LAK ΔSCF on r2SCAN geometries predicts that an O atom (neighbours Ga at 1.86 Å (which has 4 O), Ga at 1.87 Å (4 O), In at 2.18 Å (6 O)) in amorphous InGaZnO_x (In/Ga/Zn molar ratio 4/2/3) (quenched structure 3, no defects) (remark: not checked against measurements; a learned potential made the glass) has an O 1s core-level shift (CLS) from the mean O binding energy in the pristine film of 0.26 eV.
ωB97M-V//ωB97X-D3(BJ) gives the AlCl3⁻ + NH3 channel of dissociative attachment to AlCl3(NH3) in the gas phase (remark: not checked against measurements) a thermochemical onset at 0 K of 0.33 eV.
ωB97M-V//ωB97X-D3(BJ) gives the gas-phase dissociative electron attachment e⁻ + GeMe3(SiMe3) → GeMe2(SiMe3)⁻ + CH3 (remark: not checked against measurements) a thermochemical onset at 0 K of 1.91 eV.
ωB97X-D3(BJ) predicts that gaseous WOBr3⁺ (singlet, cation of: tribromooxotungsten) has a Hirshfeld charge on W of 0.70 e, a Hirshfeld charge on O of -0.17 e and a Hirshfeld atomic charge of each Br of 0.16 e.
ωB97M-V/SMD//B3LYP-D4 with no outer waters predicts that aqueous [Ce(NH3)(H2O)8]⁴⁺ (tricapped trigonal prismatic, singlet) has an intrinsic atomic orbital partial charge on cerium of 1.54 e, an intrinsic atomic orbital charge on the ammonia ligand of 0.35 e, an average intrinsic atomic orbital (IAO) charge per coordinated water molecule of 0.26 e and a highest IAO charge on any H atom of 0.445 e.
r2SCAN ΔSCF gives an In atom (neighbours O at 2.10, 2.15, 2.25, 2.28 and 2.29 Å; H at 2.09 Å; nearest metal Zn at 3.14 Å; 2.09 Å from the defect) at an O vacancy holding two H (charge 0; as two H on metals; the missing O was bonded to 3 In and 1 Ga; nearest metals In at 2.2 Å, In at 2.2 Å, In at 2.2 Å, Ga at 2.3 Å and In at 3.1 Å) in amorphous InGaZnO_x (In/Ga/Zn molar ratio 4/1/1) (remark: not checked against measurements; a learned potential made the glass) an In 3d core-level shift (CLS) from the mean In binding energy in the pristine film of 0.20 eV.
r2SCAN+rVV10 predicts that InCl3 on clean C54-TiSi2(001) (not dissociated, surface concentration 0.64E14 cm-2) (remark: partly dissociated, with a bond stretched by over 18%; the thin slab distorts; the surface is metastable, as it has a lower form; at best metastable, as a reacted form is lower in r2SCAN+rVV10) has a net QTAIM charge of the adsorbate of -1.01 e and a work function change upon adsorption of 1.00 eV.
LDA + Landauer transport gives Mn substituting for Sc at the Σ5 (310)[001] symmetric tilt grain boundary in L12 Al3Sc (1.89 solute atoms per nm²) (remark: the same calculation in r2SCAN missed its lab check on pure metals' clean boundaries; what a magnetic solute adds depends strongly on the functional; may not be converged) a spin-up channel area-specific resistance of 4.31 fΩ m² and a spin-resolved specific resistance (spin down) of 3.99 fΩ m².
rev-vdW-DF2//r2SCAN+rVV10 gives the reaction C2H4(g) → C2H4* (addition to dangling bonds; one C atom bonds to the bare site) at a bare C atom at a step's edge on stepped 4H-SiC(0001) surface with bilayer steps, H-terminated except at the reaction site (C-H at a neighbouring site, 2.62 nm² periodic surface cell) (remark: not checked against measurements) an adsorption energy prior to reaction, negative for binding of -0.24 eV and an energy of reaction, from isolated reactants to product of -0.41 eV.
HSE06 on r2SCAN+rVV10 geometries gives a 180° domain wall of (010) orientation in ZrO2 in its polar orthorhombic Pca2_1 structure (0% a-axis and -3% b-axis strain transverse to the polar axis, tetragonal pattern maintained, polar layers in registry) (remark: not checked against measurements) an areal energy density of the domain wall of 358.2 mJ/m² and a rigid-wall hopping barrier for one step, O staying in its cation tetrahedron of 15.5 mJ/m².
LAK on r2SCAN geometries gives an O atom (bonded to 2 In and 1 Ga at 1.82 to 2.13 Å) in amorphous InGaZnO4 of low density (4.75 g/cm³) (defect-free, quenched sample 2) (remark: such values missed their lab check; a learned potential made the glass) a nuclear quadrupole coupling constant C_Q of ¹⁷O of 4.15 MHz.
PBEsol predicts that Pca2_1 HfO2:(Gd,Sc) with 6.25% Gd and 6.25% Sc on the cation sublattice and 3.12% charge-compensating V_O on the O sublattice (zero stress, single Hf28Gd2Sc2O62 SQS, homogeneous polarization switching via Pbcm, O ions crossing the cation planes) (remark: the same calculation in r2SCAN+rVV10 missed its lab check; real films switch at far lower fields) has an Ec,int from the path's maximum slope, forward direction of 20.2 MV/cm and a backward intrinsic coercive field (maximum-slope estimate from the switching path) of 21.7 MV/cm.
ωB97M-V//r2SCAN+rVV10 gives the reaction AlBr2* + F* + SiBr4(g) → AlBr3* + SiFBr3(g) at a top Al atom (originally bonded to 3 F and 3 O) on fluorinated α-phase Al2O3(0001) with 10.2 F per square nanometre (after surface restructuring, in a cell of 1.37 nm²) (remark: not checked against measurements; a state may be metastable; the starting site has a lower form; the surface has many rebuilt forms, and lower ones may exist) a reaction energy of ligand uptake of -0.13 eV.
PBEsol on HSE06 geometries gives the C(O)–N(O) center in alpha-quartz SiO2 (charge 0, spin 1/2, about C1 symmetry, nucleus: Si with 3 O at 1.61 to 1.63 Å and 1 N at 1.76 Å, 2.94 Å from the atom with the most spin) a Voronoi spin population of the atom of 0.018 electrons.
r2SCAN gives the Σ3 (111)[1-10] symmetric tilt CSL boundary in CsCl-type RhAl with Rh substituted by Mo (replacing the least crowded rhodium atom, one solute atom for every 0.61 nm²) (remark: not checked against measurements) an energy of the segregated solute minus that of the solute on a substitutional site in bulk RhAl of -0.62 eV.
r2SCAN-D4/SMD//B3LYP-D4 with no outer waters predicts that the aqueous conversion of [Ta(C4H4O6)(OH)3(H2O)] (distorted octahedral, singlet, ligand bound by 1 alcohol O and 1 carboxyl O, protonated at alcohol O and carboxyl O) to [Ta(C4H4O6)(OH)3(H2O)2] (pentagonal bipyramidal, singlet, ligand bound by 1 alcohol O and 1 carboxyl O, protonated at alcohol O and carboxyl O) (balanced by liquid water; ligand, in any protonation state: L-tartrate) (remark: not checked against measurements) has a ΔG° at 25 °C of 29.3 kJ mol⁻¹.
RPBE//rev-vdW-DF2 gives WOBr2/W(110) (remark: the same calculation in rev-vdW-DF2 missed its lab check; some starts fell apart, so it may be short-lived) a surface binding energy of the adsorbate, Eb (negative if bound) of -3.56 eV and a formation energy relative to W(s), HBr(g), H2O(g) and H2(g) of -2.60 eV.
RPBE ΔSCF on r2SCAN+rVV10 geometries gives a Si atom (in C2H6NSi; bonded to N, and to 3 Ir of the surface) of reacted SiH3(NMe2) (split into C2H6NSi (on Ir) and 3 × H (on Ir)) on bare Ir(111) slab (surface concentration Γ = 0.98 nm⁻²) (remark: not checked against measurements; other products may be lower) a core-level Si 2p3/2 binding-energy shift (relative to Si bonded to 3 H and N in gaseous SiH3(NMe2), after adding the adsorbate-free surface's work function) of -1.26 eV.
r2SCAN gives cubic Rh in Fm-3m (under uniaxial tension along [110], all other stress components relaxed) a tensile Cauchy stress σ at a strain of 1% of 4.08 GPa, a tensile Cauchy stress σ at a strain of 2.5% of 9.36 GPa, a tensile Cauchy stress σ at a strain of 5% of 15.8 GPa, a tensile Cauchy stress σ at a strain of 7.5% of 19.1 GPa, a tensile Cauchy stress σ at a strain of 8.8% of 19.7 GPa and a tensile Cauchy stress σ at a strain of 10% of 19.8 GPa.
r2SCAN+rVV10 predicts that one Xe atom in Si46N32C26H28 model of a-SiCN:H at 21 at% H (saddle-point configuration, bottleneck ring of one model cell (11 Si, 5 C, 6 N), center-to-nearest-atom distance 1.83 Å in the undisturbed glass, minimum contact distance 2.49 Å (Xe···H)) (remark: the glass is a bond-switching model) has a highest harmonic eigenfrequency of the guest with the glass immobilised of 140 1/cm and a rigid-host harmonic frequency ω of guest mode 2 (in descending order of frequency) of 70 1/cm.
LAK on r2SCAN geometries predicts that an O atom (bonded to 2 In and 2 Zn; 2.68 Å from the defect) at an O vacancy (charge +2; the missing O was bonded to 1 In and 3 Zn; nearest metals Zn at 2.3 Å, Zn at 2.3 Å, Zn at 2.5 Å, In at 2.5 Å and Zn at 3.0 Å) in amorphous In-Zn oxide (In:Zn = 1:1) (remark: such values missed their lab check; a learned potential made the glass) has a nuclear quadrupole coupling constant C_Q of ¹⁷O of -2.21 MHz.
ωB97M-V//ωB97X-D3(BJ) gives the breakup of a free Ge(SiH3) molecule into atomic germanium and SiH3⁻ on electron capture (remark: not checked against measurements; an atom's spin-orbit lowering may be too small) a thermochemical onset at 0 K of 0.91 eV.
r2SCAN+rVV10//rev-vdW-DF2 predicts that Hacac adsorbed on Al/Co-terminated CoAl(110) (Hacac: acetylacetone (enol)) (remark: the same calculation in rev-vdW-DF2 missed its lab check; the slab's lower magnetic state isn't used) has a surface binding energy of the adsorbate, Eb (negative if bound) of -1.89 eV and an energy of formation from CH4(g), H2O(g) and H2(g) of 4.13 eV.
r2SCAN+rVV10 gives wurtzite AlN with In on 4.17% of the cation sites and La on 4.17% of the cation sites (stress-free, one quasi-random Al44In2La2N48 cell) an effective coordination number around Al of 4.0, a mean bond distance of Al to its bonded neighbours of 1.899 Å, an effective coordination number around In of 4.0, a mean bond distance of In to its bonded neighbours of 2.115 Å, an effective coordination number around La of 4.1 and a mean bond distance of La to its bonded neighbours of 2.299 Å.
r2SCAN gives cleavage through a sheet of Y on Cu sites in the (111) plane of Cu in Fm-3m (4.52 Y per nm² or 1 per 4 primitive cells of the plane, neutral cell, cut between atomic planes 2.06 Å apart) (remark: not checked against measurements) a change in rigid work of separation per Y atom relative to the pure crystal of -1.44 eV, a σ_max of the rigid traction–separation curve of 10.5 GPa and a relative change in maximum cleavage stress compared with the pristine crystal of -52.7 %.
r2SCAN+rVV10 gives one Au atom on free-standing graphene with a trivacancy (where it lands) a Bader charge on the Au atom of 0.53 e, a Hirshfeld moment on Au of 0.04 Bohr magnetons, a M_tot of 1 Bohr magnetons and a shortest Au-C distance of 1.95 Å.
r2SCAN on r2SCAN+rVV10 geometries gives (Mg_Zn, V_O) defect pair at the 180° domain wall parallel to (21-30) in hexagonal wurtzite ZnO (kinked IDB*, kink spacing 2½ cells, migrating by kink motion, charge state 0, defect at fractional coordinates (0.333, 0.667, 0) and (0.333, 0.667, -0.5) of the nonpolar parent cell, one defect per 89 Å² of wall) (remark: not checked against measurements) a barrier to the wall stepping through the defect in the more favorable direction of 0.135 eV, an energy barrier for the domain wall to step through the defect in the harder direction of 0.380 eV, an overall activation energy for the domain wall to cross the defect, easier direction of 0.587 eV, an overall DW propagation barrier across the defect site (harder direction) of 1.045 eV and an energy barrier for moving the defect-free domain wall over the same wall area of 0.486 eV.
LAK gives hexagonal YMgAl in P-62m (cell and coordinates from the r²SCAN meta-GGA) a specific Sharvin conductance, (0001) plane of 0.145 ×10¹⁵ S/m², a specific Sharvin conductance, (10-10) plane of 0.0748 ×10¹⁵ S/m², a specific Sharvin conductance, (11-20) plane of 0.0718 ×10¹⁵ S/m² and a specific Sharvin conductance, (10-11) plane of 0.129 ×10¹⁵ S/m².
ωB97M-V//ωB97X-D3(BJ) predicts that gaseous RhOF2 (name: difluorooxorhodium) (remark: not checked against measurements; the double hybrid and the other functionals disagree) has an anion VDE of 4.06 eV.
rev-vdW-DF2 gives cyclo[C(CHC)CHCHCHCHCH]* → cyclo[C(CC)CHCHCHCHCH]* + H* on Ru(10-15) (remark: this method missed its lab check) a forward barrier Ea,fwd, referenced to the adsorbed reactant of 0.81 eV.
PBE0-D3(BJ)//ωB97X-D3(BJ) gives the gas-phase dissociative electron attachment e⁻ + Si(nBu)Cl2 → Si(nBu)Cl⁻ + Cl (remark: not checked against measurements) a thermochemical onset at 0 K of 2.56 eV.
r2SCAN+rVV10 gives Hf0.5Zr0.5O2:Gd (Pca2₁, 6.25% cation-site substitution, 1.56% of O sites vacant for charge balance) ((111) film, -1% epitaxial strain, one Hf15Zr15Gd2O63 SQS supercell) an effective coordination number around Gd of 6.4, a mean bond distance of Gd to its bonded neighbours of 2.286 Å, an effective coordination number around Hf of 6.7, a mean bond distance of Hf to its bonded neighbours of 2.125 Å, an effective coordination number around Zr of 6.6 and a mean bond distance of Zr to its bonded neighbours of 2.136 Å.